Simulation summary

- monoclinic Ag2TeO3 (silver(I) tellurite) (P21/c): DFT (r2SCAN) smallest interatomic separation 1.886 Å
- monoclinic Ni2AuCu8 (C2/m): DFT (r2SCAN) smallest interatomic separation 2.462 Å
- La4CSe3 (P2/c): DFT (r2SCAN) smallest interatomic separation 2.649 Å
- monoclinic CaIn3Bi2 (C2/c): DFT (r2SCAN) smallest interatomic separation 3.101 Å
- W5Cr (C2/m): DFT (r2SCAN) smallest interatomic separation 2.677 Å
- HfSnO4 (P2/c): hybrid DFT (HSE06) smallest interatomic separation 2.027 Å
- monoclinic LaTl5Te4 (C2/m): DFT (r2SCAN) smallest interatomic separation 3.138 Å
- monoclinic ordered CdS0.2Se0.2Te0.6 (Cm): hybrid DFT (HSE06) smallest interatomic separation 2.564 Å